Calculated properties

When the Σ5 (210)[001] symmetric tilt grain boundary in L12 Al3Sc is calculated with PBEsol + Landauer transport (remark: the same calculation in r2SCAN missed its lab check on pure metals' clean boundaries), the specific resistance is 1.48 fΩ m², the ⟨R⟩, average electron reflection probability is 46.1 % and the conductance per area from the Landauer formula is 0.3117 ×10¹⁵ S/m².
When cobalt cluster containing 5 atoms, supported on aluminum(111) is calculated with r2SCAN+rVV10 (remark: this method missed its lab check; reactions weren't searched for, so a lower one may exist), the energy of the configuration with broken surface bonds relative to the lowest-energy intact one is -1.73 eV.